{"compound": "ordered Zr₀.₇₅Ti₀.₂₅O₂", "space_group": "C222", "system": "under biaxial strain of -0.75% in the (100) plane", "method": "PBE+U", "calculated E_gap [eV]": 3.18}
{"compound": "ThCr2Si2-type Co₂LaP₂", "method": "DFT-PBE", "magnetic moment per atom [μB/atom]": 0.18, "experimental value": "saturation moment per atom = 0.156 μB (tetragonal, magnetic measurement)"}
{"compound": "AlGa₆Sb₇", "space_group": "Imm2", "method": "MACE-MPA-0 (machine-learned potential)", "volume [Å3/atom]": 29.8}
{"compound": "L12-ordered Pt₃Ni", "method": "DFT-PBE", "remark": "not the ground state", "N(E) within ~0.2 eV of EF [states/eV per atom]": 1.651, "Fermi-surface average of vF [10⁵ m/s]": 2.860, "spin polarization around the Fermi energy [%]": -44.31, "max. atomic spin moment ms [Bohr magnetons]": 0.767}
{"compound": "In3GaSe3S", "system": "sheet", "method": "DFT (r2SCAN)", "electron band mass [m_e]": 0.21}
{"compound": "Fe2OF3", "space_group": "Cmcm", "system": "+1% biaxial strain in the (001) plane", "method": "DFT-PBE", "remark": "not the ground state", "volume [Å3/atom]": 12.2}
{"compound": "CoRhRuTa", "space_group": "Pmmm", "system": "[010] axis strained uniaxially by -3%", "method": "PET-OMat-S (machine-learned potential)", "volume [Å3/atom]": 13.8}
{"compound": "Hf3ZrO8", "space_group": "Amm2", "system": "+1% uniaxial strain along [001]", "method": "DFT-PBEsol", "calculated E_gap [eV]": 4.38}
{"compound": "Ru₂CaSrO₆", "space_group": "I-42m", "method": "DFT-PBE", "remark": "doubtful: it includes the strain energy of another functional's geometry", "formation energy [eV/atom]": -1.73}
{"compound": "ordered Zr₀.₅Ti₀.₅N", "space_group": "P4/mmm", "system": "under biaxial strain of -0.8% in the (001) plane", "method": "PET-OMAD-S (machine-learned potential)", "wavenumber of the lowest-lying optical phonon at the Brillouin zone centre (negative if imaginary) [cm⁻¹]": 229.1}
{"compound": "Pt2CuAl6", "space_group": "I4/mmm", "system": "+0.75% biaxial strain in the (001) plane", "method": "revPBE", "calculated E_gap [eV]": 0.00}
{"compound": "Zn₃Mg₄O₇", "space_group": "R-3m", "method": "MACE-MPA-0 (machine-learned potential)", "formation energy [eV/atom]": -2.23}